DFT results

DFT-HSE06 gives monoclinic ZrSnTaSe₄Te₂ (Cm, monoclinic) an E_form of -0.78 eV per atom.
MACE-MPA-0 (machine-learned potential) gives ScAsO4 (I41/a) an E_form of -2.38 eV per atom.
RPA@r²SCAN predicts that trigonal PbCdSnS₃ (P3m1, trigonal) has an E_form of -0.64 eV per atom.
DFT (LDA) predicts that InGa3P2Bi2 (Amm2) has an E_form of -0.03 eV per atom.
vdW-DF2 predicts that rhombohedral TaBSe (R3̄m, rhombohedral) (remark: doubtful: it includes the strain energy of another functional's geometry) has an E_form of -0.55 eV per atom.
DFT-PBEsol gives tetragonal Rb₂Cd₂H₄ClF (I4/mmm, tetragonal) an E_form of -0.66 eV per atom.
MACE-MPA-0 (machine-learned potential) predicts that orthorhombic magnesium indium oxide (MgIn₂O₄) (Cmcm, orthorhombic) has an E_form of -1.93 eV per atom.
AM05 predicts that rhombohedral CdLa₂SiO₆ (R3̄, rhombohedral) has an E_form of -2.77 eV per atom.
SevenNet-0 (machine-learned potential) gives trigonal RbPtO₆Br (P312, trigonal) an E_form of -0.36 eV per atom.
DFT-r2SCAN gives YTiWIr2 (I-4m2) an E_form of -0.66 eV per atom.
optB88-vdW predicts that tetragonal Y₂RuZn₂ (I4/mmm, tetragonal) (remark: doubtful: it includes the strain energy of another functional's geometry) has an E_form of -0.37 eV per atom.
SOGGA11 predicts that famatinite-type In₀.₇₅Ga₀.₂₅As has an E_form of -0.18 eV per atom.